Simulation summary

AlH(acac) adsorbed on Al-terminated NiAl(100), acac: acetylacetonate; r2SCAN+rVV10//rev-vdW-DF2 (remark: the same calculation in rev-vdW-DF2 missed its lab check); ΔEf [Al(s), CH4(g), H2O(g), H2(g) reference] 1.53 eV
the aqueous reaction H2O2 + H12OSi6 (SMILES O[SiH]1[SiH2][SiH2][SiH2][SiH2][SiH2]1) → H2O + H12O2Si6 (SMILES O[SiH]1O[SiH2][SiH2][SiH2][SiH2][SiH2]1), undissociated molecules at 1 mol/L in pure water, no explicit solvent; ωB97M-V/C-PCM//B3LYP-D4 (remark: checked against only a few measurements); ΔG of reaction (25 °C) -515.5 kJ/mol
the reaction Cu(hfac)(cod)* → Cu(hfac)* + cod* on Al-terminated θ-CuAl2(001) precovered with 3.8 C2H5 per nm², 1.83 nm² cell, cod: 1,5-cyclooctadiene, hfac: hexafluoroacetylacetonate; harmonic transition-state theory on RPBE//rev-vdW-DF2 (remark: the layer rearranges into a higher form than its reference, and a lower one may exist; an adsorbed state may be short-lived; it may split as it lands; the surface itself rearranges; may be too fast, as any rise to the separated fragments isn't counted; further bonds break past the saddle; the reactant is unbound in this method, so this means little); log10 of the forward rate constant in s⁻¹ at 200 °C 9.6; log10 of the forward rate constant in s⁻¹ at 300 °C 10.4; log10 of the forward rate constant in s⁻¹ at 400 °C 10.9
amorphous InGaZnO4 surface with 6.9 OH groups per nm², band of the bend of OH bonded to In and Zn (the higher in wavenumber of 2 such; one mode per cell) at the reacting site after the step O-H* + O-SiH2(NHtBu)* → (O)2SiH2* + tBuNH2 (earlier: SiH2(NHtBu)2 binds at O-H and loses NHtBu as tBuNH2), 1.2 nm² cell; PBEsol (remark: such values missed their lab check in r2SCAN+rVV10; one small patch, and a learned potential made the glass; the product may have lower forms); harmonic wavenumber 868 cm⁻¹
bare (0001) surface of α-Al2O3, band of the torsion of CH3 bonded to Si (the lower in wavenumber of 2 such; one mode per cell) at the reacting site after the step SiMe3Cl → SiMe3* + Cl*, 1.4 nm² cell; r2SCAN+rVV10 (remark: not checked against measurements; other bonds also changed, which the equation doesn't show; the product may have lower forms); infrared intensity per cell for polarization perpendicular to the surface 0.5 km/mol
Si(OEt)4 adsorbed on bare TiN(111), ending in Ti, coverage 0.68 per nm², intact; r2SCAN+rVV10 (remark: this method missed its lab check; the slab's magnetism is unchecked; the slab's magnetism is probably much exaggerated; at best metastable, as a reacted form is lower in r2SCAN+rVV10); E_ads (negative for stable adsorption) -2.65 eV
3C-SiC (space group No. 216), vacancy-mediated Se diffusion on the Si sublattice, path: the lowest for long-range travel, charge +1; HSE06 (remark: not checked against measurements); lowest principal value of the migration dipole tensor, P_saddle − ⟨P_ground⟩ with the ground state averaged over its orientations (positive when it dilates the lattice) 3.5 eV; intermediate principal value of the saddle-point elastic dipole tensor relative to the orientation-averaged ground state (positive = expansive) 18.7 eV; largest principal value of the saddle-point elastic dipole tensor relative to the orientationally averaged ground-state dipole tensor (positive for lattice expansion) 23.9 eV
cleavage of the Ga–O bond by HF in water for the GaCl2(H2O)-OGa(OH)2(H2O) cluster model of Ga2O3, 3 further explicit waters, etchant at 1 mol/L, a path on which the metal first binds the new group; r2SCAN-D4/SMD//B3LYP-D4 (remark: this method missed its lab check; the change with temperature is unreliable; the metal has fewer neighbors than in many solids, so may react far more easily than its film; the metal may hold too few waters; ωB97M-V's barriers on metals are below measured ones; forms with a further bridge, which can be much lower, were left out); log10 of the reaction rate per bond in 1/s from the Eyring equation at 80 °C with 1 M etchant 9.1
GaN, layered hexagonal, buckling suppressed by constraint, cation-site dopants Sr (4.17%) and Sn (4.17%), stress-free, one quasi-random Ga44Sr2Sn2N48 cell; HSE06 on r2SCAN+rVV10 geometries (remark: not checked against measurements); VBM position with the wurtzite VBM as zero, anion-aligned 0.30 eV; E_CBM − E_CBM(wurtzite), aligned at the anions -0.05 eV
MgO, Pt-for-Mg substitution (Pt_Mg), charge -1, spin 1/2, about D4h symmetry, nucleus: Pt with 6 O at 2.24 to 2.45 Å, part of the defect and with the most spin; DD-PBE0 on HSE06 geometries; Voronoi spin population of the atom 0.762 electrons
AlN, defect pair of a Sc-for-Al substitution and a Be-for-Al substitution (Sc_Al–Be_Al), charge +1, spin 1, about C1 symmetry, nucleus: Al with 4 N at 1.87 to 1.89 Å, 1.89 Å from the atom with the most spin; PBEsol on HSE06 geometries (remark: not a gapped ground state in this method; the isotropic part lacks core polarization); isotropic hyperfine parameter a for ²⁷Al -10.8 MHz; axial part b of the aluminum-27 hyperfine interaction (A∥ = A_iso + 2b) 0.41 MHz
In-Ga-O in the amorphous phase (In:Ga at. ratio 1:5), Ga atom (bonded to 5 O at 1.90 to 1.99 Å), defect-free, quenched sample 6; LAK on r2SCAN geometries (remark: such values missed their lab check; a learned potential made the glass; the sign means little, as η is near 1); ⁷¹Ga QCC (C_Q) -10.4 MHz
interstitial H in amorphous Sn-Zn oxide (Sn:Zn = 2:1), mean over sites, Fermi level at the conduction band minimum, against ½H2; HSE06 (relaxed in HSE06) (remark: a learned potential made the glass; not checked against measurements); formation energy E_f of the -1 charge state (-1 state restricted to the hydride) 1.43 eV
β-Si3N4, Tc-for-Si substitution (Tc_Si), charge +1, spin 1, about Cs symmetry, nucleus: Si with 4 N at 1.72 to 1.73 Å, 3.0 Å from the atom with the most spin, mean of 2 alike; r2SCAN on HSE06 geometries (remark: the isotropic part lacks core polarization); isotropic HFCC of ²⁹Si -8.65 MHz; anisotropic ²⁹Si hyperfine constant b (A∥ = a + 2b) -1.13 MHz
TiSi2 (space group No. 63), interstitial Br (Br_i), Br takes a site of Si and pushes that atom out, under 1 bar of Br2, if no compound forms; r2SCAN+rVV10 on rescaled r2SCAN geometries (remark: not checked against measurements; the lowest interstitial has a host atom off its site, which may take a high barrier to reach); log₁₀ solubility of Br (Br/host atomic ratio) at 100 °C -102.8; log₁₀ solubility of Br (Br/host atomic ratio) at 400 °C -59.1; log₁₀ solubility of Br (Br/host atomic ratio) at 800 °C -38.7
vitreous Nb2O5, one H2O molecule, at one cell's lowest site, centred 2.37 Å from the nearest atom of the undisturbed glass, closest contact H to O 1.82 Å; rev-vdW-DF2 on r2SCAN+rVV10 geometries (remark: not checked against measurements; a learned potential made the glass; for the intact gas, which may also react with the glass); solution energy E_sol (gas-phase reference, negative = bound) -0.76 eV
Si dangling bond (backed by two O and one Si) with added CH3 near the interface of SiO2 on Si(001) (model 2), 0.9 Å into the amorphous SiO2 from interface 1; HSE06 (remark: one site in one model; the defect moves or rebonds away from this site; the site was built around H, so may be tight; a lower structure may be missing; its depth differs with its charge; not checked against measurements); passivation reaction energy (negative if exothermic) exchanging atoms with graphite and H2 molecules (Fermi level at mid-gap of Si) -1.13 eV; energy of passivation by CH4 with elimination of 1/2 H2 (EF midway between the Si VBM and CBM, negative if exothermic) 0.24 eV
initially bare ZrN(100), after adsorbing 9.5 Cl per nm², removal of one surface atom as ZrCl4(g), 0.84 nm² cell; RPBE//r2SCAN+rVV10 (remark: not checked against measurements; an upper bound); E_removal (easiest site found, any ligands from the surface) 0.55 eV
F on O's site in amorphous In-Ga-Zn oxide (In:Ga:Zn = 3:1:1), at an O site originally bonded to Zn at 1.91 Å, In at 2.02 Å, In at 2.03 Å; HSE06 (relaxed in HSE06) (remark: a learned potential made the glass; not checked against measurements; one site in one model); Fermi level, counted upwards from the conduction band minimum, at which the ion takes two electrons and parts into a neutral O vacancy and a distant ion (charge +1) 0.30 eV
the reaction chd* → cyclo[CH2CHCHCHCHCH]* + H* on Rh(111) precovered with 1.9 (Cp) per nm², 1.57 nm² cell, chd: 1,3-cyclohexadiene; RPBE//rev-vdW-DF2; Ea from the adsorbed reactant 0.44 eV
dissociation of adsorbed Ti(CH3)2 into adsorbed Ti(CH2)(CH3) and H on the Si/Ti-terminated Ti5Si3(0001) surface; RPBE//rev-vdW-DF2 (remark: the program warned about an electronic state); Ea from the adsorbed reactant 0.81 eV
V (space group No. 229), F bound to a monovacancy, vacancies in equilibrium, under 1 bar each of HF and H2, if no compound forms; PBEsol on rescaled r2SCAN geometries (remark: not checked against measurements; run without spin, though r2SCAN would give the crystal moments); log₁₀ solubility of F (F/host atomic ratio) at 100 °C -28.6; log₁₀ solubility of F (F/host atomic ratio) at 400 °C -17.6; log₁₀ solubility of F (F/host atomic ratio) at 800 °C -12.4
a-InGaZnO (In:Ga:Zn = 2:3:1), O atom (bonded to 1 In, 1 Ga and 1 Zn; 3.58 Å from the defect) at an O vacancy holding two H (charge +2; as one H on metal and a hydroxyl; the missing O was bonded to 1 In and 2 Ga; nearest metals Ga at 1.8 Å, In at 2.2 Å, Ga at 2.5 Å, Ga at 3.4 Å and Ga at 3.8 Å); r2SCAN (remark: not checked against measurements; a learned potential made the glass; without the cell's charged background, about 0.2 eV higher per unit of positive charge; with the core hole its sign may differ); initial-state O 1s core-level binding energy shift relative to the O average in the defect-free film -0.25 eV; O 1s binding energy shift in the initial-state approximation, relative to the same atom without the defect 0.06 eV
monoclinic Ga2O3, defect pair of a native O interstitial and interstitial H (O_i–H_i), net spin 1 μB at charge 0 and 0 μB at charge -1, in a metastable form at charge -1; r2SCAN (remark: one charge is never the lowest (negative U)); ΔQ (0/-1) 3.90 amu^½ Å; max. atomic displacement, 0/-1 0.35 Å